Task: estimate the PBE result for Ti2N2O in No. 36 (+2% uniaxial deformation along [100]) (remark: doubtful: the k-points may have missed a band edge, or a crossing of bands).
Answer: me* 0.99 m_0

Task: estimate the LDA result for ordered KAgSe0.5Te0.5 in No. 99.
Answer: me* 0.10 m_0

Q: What does PBE give for ordered Ge0.5Si0.5O2 in No. 44?
A: The me* is 0.59 m_0.

Q: What does PW91 give for ordered Ga0.4Al0.6As in No. 119 (under 6 GPa pressure) (remark: doubtful)?
A: The me* is 0.34 m_0.

Task: estimate the SCAN result for ordered Sc0.5Ga0.5N in No. 156 (+4.5% equibiaxial strain in (11-20)).
Answer: me* 0.21 m_0

Q: What does optB88-vdW give for ordered GaSe0.5S0.5 in No. 156?
A: The me* is 0.15 m_0.

Q: What does GFN1-xTB (tight binding) give for Ge5Si9 in C2 (+1.6% biaxial strain in the (001) plane) (remark: doubtful: the gap is so narrow that the bands may be inverted)?
A: The me* is 0.35 m_0.

Q: What does r2SCAN give for LaLuO3 in No. 156?
A: The me* is 1.13 m_0.

Task: estimate the PBE result for MgZn4O5 in R3m.
Answer: me* 0.17 m_0

Q: What does LDA give for cubic perovskite CsPbBr3 (+3% uniaxial deformation along [110]) (remark: doubtful: the result may have an error that comes from the set-up or the analysis)?
A: The me* is 0.22 m_0.

Q: What does optB88-vdW give for ordered CdS0.1Se0.9 in No. 8?
A: The me* is 0.06 m_0.

Task: estimate the GFN1-xTB (tight binding) result for GeSi4C5 in I-4m2 (+2.4% biaxial strain in the (001) plane, other dimensions held).
Answer: me* 0.43 m_0

Task: estimate the LDA result for TiSiC2 in No. 156 (under 6 GPa pressure).
Answer: me* 0.88 m_0

Q: What does PBE+SOC give for an atomically thin sheet of MoO3 (+0.75% in-plane biaxial strain)?
A: The me* is 0.63 m_0.

Task: estimate the r2SCAN result for an atomically thin sheet of MoSSe (+2% in-plane biaxial strain).
Answer: me* 0.43 m_0

Q: What does PBE+D3(BJ) give for ordered WSe1.75S0.25 in No. 8 (-3% equibiaxial strain in (001))?
A: The me* is 0.42 m_0.

Q: What does LAK give for an atomically thin sheet of MgAl2H8 (+0.5% in-plane biaxial strain) (remark: doubtful)?
A: The me* is 0.54 m_0.

Task: estimate the LDA result for Sn3SeO6 in No. 2 (-0.8% equibiaxial strain in (001)).
Answer: me* 0.67 m_0

Q: What does BLYP give for Sn3HfO8 in No. 47?
A: The me* is 0.25 m_0.

Q: What does r2SCAN+rVV10 give for CaSn2ZnO4 in No. 99?
A: The me* is 0.70 m_0.

Q: What does PBE give for monoclinic AlNbO4 (+0.5% uniaxial deformation along [100]) (remark: doubtful)?
A: The me* is 1.42 m_0.

Task: estimate the r2SCAN result for Sc2Cd3SnO8 in No. 8 (+1% uniaxial deformation along [001]).
Answer: me* 0.33 m_0

Q: What does r2SCAN give for YScSi2O7 in No. 5?
A: The me* is 1.92 m_0.

Q: What does PBEsol give for perovskite KZnF3?
A: The me* is 0.44 m_0.

Task: estimate the rev-vdW-DF2 result for ordered CoCl1.5I1.5 in No. 38 (remark: doubtful).
Answer: me* 1.43 m_0

Task: estimate the PBEsol result for ordered Sn0.5Ge0.5ZrO4 in No. 115.
Answer: me* 0.29 m_0

Q: What does PBE give for Cs3ZnCl5 in No. 140 (-3% uniaxial deformation along [110])?
A: The me* is 0.43 m_0.

Task: estimate the PBE+D3(BJ) result for AuAlSe2 in No. 31 (+1.2% uniaxial deformation along [100]) (remark: doubtful: the k-points may have missed a band edge, or a crossing of bands).
Answer: me* 0.43 m_0

Task: estimate the PBE+D3(BJ) result for ordered GaTe0.5Se0.25S0.25 in No. 156 (remark: doubtful: the gap is so narrow that the bands may be inverted).
Answer: me* 0.10 m_0

Task: estimate the PBE result for LaYSc2O6 in No. 6.
Answer: me* 1.14 m_0

Task: estimate the LDA result for B4N3P in No. 25.
Answer: me* 0.29 m_0

Task: estimate the PBEsol result for ScTaO4 in No. 4 (+4.5% equibiaxial strain in (100)).
Answer: me* 1.43 m_0